Formula  Case  Method  Remark  Greatest force pulling the Cl back [eV/Å]  Rise of the Cl at the greatest force [Å]  Angle of its flight from the normal (as the Cl comes clear) [degrees]  Kinetic energy of its lateral motion (as the Cl comes clear) [eV]  Kinetic energy of the slab (as the Cl comes clear) [eV]  Largest displacement in the slab (as the Cl comes clear) [Å]
rearranged form of amorphous SiO2 with free OH, then modified (added HCl: 0.7 per nm²)  recoil ejection of Cl from the surface, kick along the outward normal to the Cl atom, which has 1 Cl-Si bond to the surface and lies 0.33 Å below the highest atom, 1.45 nm² cell at 0 K, one trajectory after a recoil of 6.906 eV  r2SCAN molecular dynamics  a learned potential made the glass  2.97  1.01  38  0.43  0.39  0.46